DFT results

SrLaSi2 [Cmcm] by PBEsol → E_form -0.66 eV atom⁻¹
GaBrI2 [P-1] by r2SCANh → calculated lowest direct bandgap 3.326 eV
Sc2Co3Ga [R-3m] by HSE06 (remark: without LO-TO splitting) → highest optical phonon frequency at Γ 365 cm⁻¹
Mg2WPt3 [P4/mmm] by SOGGA → E_form -0.57 eV atom⁻¹
Hg3MgZn3Se7 [P1] by SOGGA (remark: doubtful: it includes the strain energy of another functional's geometry) → E_form -0.49 eV atom⁻¹
Sr3InO [Pm-3m] by HSE06 → minimum optical phonon frequency ω_min at the Γ point (imaginary modes negative) 79.95 cm⁻¹
BaPtZn [P63/mmc], uniaxially strained by +1% along [11-20] by r2SCAN → density of electronic states g(E) within roughly 0.2 eV on either side of the Fermi level 0.414 states/eV per atom, strain energy per atom 0.345 meV atom⁻¹, applied uniaxial stress (σ > 0 for tension) 0.469 GPa
Pt2AuCu5 [I4/mmm] by PBEsol → E_form -0.09 eV atom⁻¹
SiAsS [P-1] by r2SCAN+D3(BJ) → CBM effective mass 0.67 m_0
HfAu [P4/nmm] by RPA@r2SCAN (remark: doubtful: it includes the strain energy of another functional's geometry) → E_form -0.53 eV atom⁻¹
MgHf2In3 [P4/mmm] by r2SCAN → cell volume per atom 21.7 Å³/atom
FrK3Br4 [Cmmm] by r2SCAN → cell volume per atom 40.2 Å³/atom
ScGaAl [Pmma] by HISS → calculated energy gap 0.00 eV
SbGaPAs [R3m] by PBEsol+D3(BJ) → density of electronic states g(E) within roughly 0.2 eV on either side of the Fermi level 0.123 states/eV per atom
La2Rh4NiPdB2 [I4/mmm] by r2SCAN (remark: without LO-TO splitting) → highest optical phonon frequency at Γ 576 cm⁻¹
BaSrAg4Ge2Si2 [Amm2] by PBEsol → incompressibility 76 GPa
Sc3Pd2Al3Si [P-62m] by PBEsol → cell volume per atom 17.2 Å³/atom
Fe5Sn [P-3m1] by r2SCAN → cell volume per atom 13.2 Å³/atom
Ta2CoIr3 [R-3m] by r2SCAN (remark: doubtful: the cells may be in different spin or electronic states, so their differences needn't come from the stated change; without LO-TO splitting) → highest optical phonon frequency at Γ 332 cm⁻¹
CsBeBr3 [C2/m] by r2SCAN → orientationally averaged electronic relative permittivity εr,∞ 2.769, long-wavelength index of refraction (isotropic average) 1.664
TaIr [Cmmm], fixed VIr cell by PBEsol → minimum optical phonon frequency ω_min at the Γ point (imaginary modes negative) 93.33 cm⁻¹
NaRb2TlBr6 [R-3], fixed NaRb2TlCl6 cell by PBEsol → calculated energy gap 1.56 eV
V3In [Pm-3n], under 6 GPa pressure by SG4 → density of electronic states g(E) within roughly 0.2 eV on either side of the Fermi level 1.898 states/eV per atom
Sr2Mn2OTe2F2 [I4/mmm], uniaxially strained by -1% along [110] by r2SCAN → magnetization M 0.00 μB/atom